Calculated properties

Q: What does r2SCAN meta-GGA give for Al2 Ga3 Mn2 Ni8 Si1 (P4mm)?
A: The elastic shear modulus is 52 GPa and the modulus of elasticity is 142 GPa.

Q: What does r2SCAN meta-GGA give for the titanium molybdenum carbide TiMo$_2$C$_2$ (R-3m)?
A: The elastic shear modulus is 127 GPa and the modulus of elasticity is 330 GPa.

Q: What does r2SCAN+rVV10 give for B2 Mo1 S4 (R3m)?
A: The elastic shear modulus is 44 GPa and the modulus of elasticity is 106 GPa.

Task: estimate the r2SCAN+rVV10 result for the hafnium zirconium niobium telluride HfZrNbTe$_2$ (I4mm).
Answer: elastic shear modulus 38 GPa and modulus of elasticity 92 GPa